First-principles data

According to ωB97M-V//PBE0-D3(BJ), the gas-phase reaction Ga(OEt)3 → Ga(OH)(OEt)2 + C2H4 (remark: not checked against measurements) has a ΔH_rxn at 298 K of 52.7 kJ mol⁻¹, a Gibbs free energy change of the reaction at 298 K and 1 bar of 2 kJ mol⁻¹, a Gibbs free energy change of the reaction at 500 K and 1 bar of -35 kJ mol⁻¹ and a Gibbs free energy change of the reaction at 700 K and 1 bar of -73 kJ mol⁻¹.

At the PW6B95-D3(BJ)//ωB97X-D3(BJ) level, the gas-phase formation of Al(SiHCl₂)Cl₂ and HCl from AlCl₃ and SiH₂Cl₂ by silylation (remark: not checked against measurements) shows a ΔrH(298 K) of 144.0 kJ mol⁻¹.

At the PW6B95-D3(BJ)//ωB97X-D3(BJ) level, the gas-phase formation of Al(SiH₃)(CH₃)₂ and H₂ from AlH(CH₃)₂ and SiH₄ by silylation (remark: not checked against measurements) shows a ΔrH(298 K) of 7.5 kJ mol⁻¹.

At the r2SCAN-D4//ωB97X-D3(BJ) level, the gas-phase addition RuO4 + SiH4 → RuO2(SiH3O)(OH) (remark: not checked against measurements) shows a ΔrH(298 K) of -232.7 kJ mol⁻¹.

According to RPBE//PBE0-D3(BJ), the gas-phase reaction cyclo[C(C(CH2)(CH3))CHCHC(CH3)CHCH] → cyclo[C(C(CH2)2)CHCHC(CH3)CHCH] + H has a ΔrH(298 K) of 339.7 kJ mol⁻¹.

At the r2SCAN-D4//PBE0-D3(BJ) level, the gas-phase reaction SnBr4 + H2O → SnBr3(OH) + HBr (remark: not checked against measurements) shows a ΔH_rxn at 298 K of 68.5 kJ mol⁻¹.

According to ωB97M(2)//PBE0-D3(BJ), the gas-phase reaction Zr(NEtMe)(OMe)3 → ZrH(OMe)3 + MeN=CHMe (remark: not checked against measurements) has a ΔH_rxn at 298 K of 171.1 kJ mol⁻¹.

According to ωB97M(2)//PBE0-D3(BJ), the gas-phase reaction AlHCl2 → AlCl2 + H (remark: not checked against measurements) has a ΔrH(298 K) of 351.6 kJ mol⁻¹.

According to RPBE//PBE0-D3(BJ), the gas-phase reaction Mo(N(CH3)2)4 → MoH(N(CH3)2)3 + CH3NCH2 (remark: not checked against measurements; a ground state's spin is unsure) has a ΔrH(298 K) of 129.0 kJ mol⁻¹.

At the optB88-vdW//PBE0-D3(BJ) level, the gas-phase reaction CH3NH2 → CH3 + NH2 shows a ΔrH(298 K) of 345.5 kJ mol⁻¹.

At the r2SCAN-D4//ωB97X-D3(BJ) level, the gas-phase oxidative addition MoCp2 + CH4 → MoH(CH3)Cp2 (remark: the same calculation in ωB97M-V missed its lab check on transition metals' reaction enthalpies) shows a ΔrH(298 K) of -25.0 kJ mol⁻¹.

According to RPBE//PBE0-D3(BJ), the gas-phase reaction Al(CH3)2I → Al(CH2)I + CH4 (remark: not checked against measurements) has a ΔrH(298 K) of 243.3 kJ mol⁻¹.

At the ωB97M(2)//PBE0-D3(BJ) level, the gas-phase reaction SnMe3(O2CH) → SnHMe3 + CO2 (remark: not checked against measurements) shows a ΔH_rxn at 298 K of 48.4 kJ mol⁻¹.

According to ωB97M-V//PBE0-D3(BJ), the gas-phase reaction BMe3 + NH3 → BMe2(NH2) + CH4 (remark: not checked against measurements) has a ΔH_rxn at 298 K of -126.6 kJ mol⁻¹, a Gibbs free energy change of the reaction at 298 K and 1 bar of -120 kJ mol⁻¹, a Gibbs free energy change of the reaction at 500 K and 1 bar of -117 kJ mol⁻¹ and a Gibbs free energy change of the reaction at 700 K and 1 bar of -114 kJ mol⁻¹.

According to PBE0-D3(BJ)//ωB97X-D3(BJ), the gas-phase reaction MoOF4 + SiH3OH → MoO(OSiH3)F3 + HF (second reactant: a molecular model of a lone silanol, in its smallest model; surface modeled: silica) (remark: not checked against measurements) has a ΔrH(298 K) of -4.3 kJ mol⁻¹.

According to r2SCAN-D4//PBE0-D3(BJ), the gas-phase reaction MoOBr3 + NH3 → MoOBr2(NH2) + HBr (remark: not checked against measurements) has a ΔH_rxn at 298 K of 48.4 kJ mol⁻¹.

According to r2SCAN-D4//PBE0-D3(BJ), the gas-phase reaction Hhfac → CF3CCC(CF3)O + H2O (Hhfac: hexafluoroacetylacetone (enol), hfac: hexafluoroacetylacetonate) (remark: not checked against measurements) has a ΔrH(298 K) of 228.8 kJ mol⁻¹.

At the rev-vdW-DF2//PBE0-D3(BJ) level, the gas-phase reaction Al(acac)Cl2 → Al(CH3C(O)CHC(CH2)O)Cl2 + H (acac: acetylacetonate) (remark: not checked against measurements) shows a ΔrH(298 K) of 380.7 kJ mol⁻¹.

At the CCSD(T)//ωB97X-D3(BJ) level, the gas-phase silylation CoCl2 + SiH4 → Co(SiH3)Cl + HCl (remark: not checked against measurements) shows a ΔrH(298 K) of 142.1 kJ mol⁻¹.

According to ωB97M-V//ωB97X-D3(BJ), the gas-phase oxidative addition Pt(acac)2 + SiH4 → PtH(SiH3)(acac)2 (acac: acetylacetonate) (remark: this method missed its lab check on transition metals' reaction enthalpies) has a ΔrH(298 K) of -31.1 kJ mol⁻¹, a free enthalpy of reaction ΔrG at 100 °C and 1 bar of 13.9 kJ mol⁻¹, a free enthalpy of reaction ΔrG at 200 °C and 1 bar of 26.8 kJ mol⁻¹, a free enthalpy of reaction ΔrG at 300 °C and 1 bar of 39.6 kJ mol⁻¹ and a free enthalpy of reaction ΔrG at 400 °C and 1 bar of 52.3 kJ mol⁻¹.

According to ωB97M-V//PBE0-D3(BJ), the gas-phase reaction WOBr → WBr + O (remark: not checked against measurements) has a ΔrH(298 K) of 710.6 kJ mol⁻¹.

According to PW6B95-D3(BJ)//ωB97X-D3(BJ), the gas-phase protolysis Ni(CH2CHCH2)Cp + HCOOH → Ni(CH2CHCH2)(HCOO) + CpH (remark: the same calculation in ωB97M-V missed its lab check on transition metals' reaction enthalpies) has a ΔrH(298 K) of 30.9 kJ mol⁻¹.

At the ωB97M-V//PBE0-D3(BJ) level, the gas-phase reaction MeCpH → cyclo[C(CH2)CH2CHCHCH] + H (MeCpH: 1-methylcyclopentadiene) (remark: not checked against measurements) shows a ΔrH(298 K) of 342.2 kJ mol⁻¹.

At the rev-vdW-DF2//PBE0-D3(BJ) level, the gas-phase reaction WOBr2 → WBr2 + O (remark: not checked against measurements; a ground state's spin is unsure) shows a ΔrH(298 K) of 796.7 kJ mol⁻¹.